1. Si, defect pair of the F interstitial and substitutional Pt ($\mathrm{F_{i}}$–$\mathrm{Pt_{Si}}$), charge 0, spin 1/2, about Cs symmetry, nucleus: Si with 3 Si at 2.34 to 2.36 Å and 1 Pt at 2.35 Å, 2.35 Å from the atom with the most spin, mean of 2 alike: DD-PBE0 on HSE06 geometries (remark: sensitive to the k-mesh) Voronoi atomic spin population ρ 0.143 electrons